First-principles data

IrCo (I41/amd), (001) surface, 9.3 Å film by DFT (PBEsol) (remark: doubtful) => net magnetic moment μ 0.3 μB per atom
Ba1 Ga2 Ge2 (No. 164) by BLYP (remark: doubtful: it includes the strain energy of another functional's geometry) => E_f -0.3 eV/atom
Sn1 Te2 (No. 186), S_{Te} (site 1 of 2), 1 in 16 by r2SCAN meta-GGA => N(E) within ~0.4 eV of E_F 0.415 states/eV per atom
Co2GaAl (Fm-3m), (110) surface, 10.0 Å film by r2SCAN meta-GGA (remark: doubtful: it includes the strain energy of another functional's geometry) => specific surface energy 2.1 J/m^2
Pt3 S2 Se3 Te1 (No. 8), V_{S}⁰ (site 2 of 2), 27-atom cell by r2SCAN+D3(BJ) => N(E) within ~0.4 eV of E_F 0.263 states/eV per atom
La3 N6 Ta2, thin (101)-oriented layer, about 12 Å thick, with Cr for the outermost Ta by HSE06 hybrid DFT => calculated band-gap energy 0.0 eV
RbCaCO3F (P-6m2), (11-20) surface, 7.7 Å film by GAM => calculated band-gap energy 3.6 eV
Te2 W1 (No. 187) by rVV10 (remark: doubtful) => electron effective mass 0.48 m_0